Simulation summary

We ran r²SCAN on CsGdW2O8 (space group P-3m1) and found that its field gradient Vzz (Cs) is -4.26 ×10²¹ V/m², its field gradient's asymmetry (Cs) is 0.00, its quadrupole coupling size (Cs) is 0.353 MHz, its highest NQR line (Cs) is 0.076 MHz, its field gradient Vzz (Gd) is -7.28 ×10²¹ V/m² and its field gradient's asymmetry (Gd) is 0.00.
We ran r²SCAN on Sr2Zn4GaSi3 (space group P-4m2) and found that its absorption of a small sphere in water (400 to 700 nm) is 9.9 μm²/μm³ and its absorption of a small sphere in water (700 to 1350 nm) is 7.5 μm²/μm³.
When Ba2Ag3US6 (space group C2/m) is calculated with r²SCAN+rVV10, the electron mass (along b) is 4.4 m_e, the electron mass (at 5° from the normal to the ab plane) is 5.9 m_e and the electron mass (at 5° from a) is 8.1 m_e.
We ran r²SCAN on rhombohedral NiPd2Sn4 (space group R-3m, No. 166) and found that its shear modulus is 38.4 GPa, its Young's modulus is 103 GPa, its Poisson ratio is 0.34, its density is 8.76 g/cm³, its hydrostatic bulk modulus is 106 GPa and its universal anisotropy index is 0.65.
We ran r²SCAN on monoclinic gold(II) sulfate (space group C2/c, No. 15) and found that its nearest neighbours (S–O) is 1.48 Å and its nearest neighbours (Au–O) is 2.13 Å.
We ran r²SCAN+rVV10 on trigonal CeHgBr6 (space group P-31m, No. 162) and found that its electrons per atom (filled shells, Ce 5d) is 2.1, its electrons per atom (filled shells, Ce 4f) is 1.0, its band centre from the valence band top (filled shells, Ce 4f) is -0.76 eV, its electrons per atom (filled shells, Hg 5d) is 10, its band centre from the valence band top (filled shells, Hg 5d) is -5.61 eV and its electrons per atom (filled shells, Br 4p) is 5.3.
We ran r²SCAN on monoclinic PrPmO2(O2) (space group Cm, No. 8) and found that its volume is 14.6 Å³ per atom.
We ran HSE on rhombohedral NaCr(CO3)2 (space group R-3, No. 148) and found that its calculated band gap is 4.80 eV.
When tetragonal Zr3Mo4 (space group I4/mmm, No. 139) is calculated with r²SCAN, the mean interband ε2 from 800 to 2500 nm is 46.
We ran r²SCAN on orthorhombic distrontium germanide and found that its shear modulus is 18.2 GPa, its Young's modulus is 45.4 GPa, its Poisson ratio is 0.25, its density is 4.07 g/cm³, its hydrostatic bulk modulus is 29.7 GPa and its universal anisotropy index is 0.25.
When orthorhombic BiSc2SbO8 (space group Cmmm, No. 65) is calculated with r²SCAN, the calculated band gap is 1.10 eV.
When monoclinic Pd3PtSb (space group C2/m, No. 12) is calculated with r²SCAN, the states at the Fermi level per eV per atom of its element (Pd 4d) is 0.36, the states at the Fermi level per eV per atom of its element (Pt 5d) is 0.46, the states at the Fermi level per eV per atom of its element (Sb 5s) is 0.087 and the states at the Fermi level per eV per atom of its element (Sb 5p) is 0.39.
We ran r²SCAN on ThRh2Cd (space group P4/mmm) and found that its unscreened plasma energy of free electrons is 3.12 eV, its least unscreened plasma energy over polarisations is 2.86 eV, its lowest plasmon is 13.46 eV, its sunlight absorbed by an opaque piece is 48 %, its daylight through a 10 nm film is 17 % and its width of hyperbolic range is 0.00 eV.
We ran r²SCAN+rVV10 on CsNa2LiCl4 (space group Cmcm) and found that its formation energy is -2.17 eV per atom.
When orthorhombic Ba3Pt2Zn9 (space group Immm, No. 71) is calculated with r²SCAN, the calculated band gap is 0.00 eV.
We ran r²SCAN+SOC on monoclinic MgGa2TeO6 (space group C2/c, No. 15) and found that its valence spin splitting is 0.00 meV, its valence spin splitting coefficient α is 0.00 eV Å, its conduction spin splitting is 0.00 meV and its conduction spin splitting coefficient α is 0.00 eV Å.